* dried amorphous SiO2, with strained, exposed Si and 1.4 free OH per nm², reaction O-H* + SiMe3(NMe2) → O-SiMe3* + HNMe2 (first ligand exchange), surface cell area 1.45 nm²: r²SCAN+rVV10 (remark: one patch of a glass that a learned potential made) formed Si-O bond length in the final state (FS) 1.65 Å